Q: What does r2SCAN+rVV10 give for ZnTi₂Sn₂O₇ (zinc titanium tin oxide) [C2/c]?
A: The mean Bader basin volume (Zn) is 10.6 Å³, the mean Bader basin volume (Ti) is 8.4 Å³, the mean Bader basin volume (Sn) is 24.5 Å³ and the mean Bader basin volume (O) is 15.9 Å³.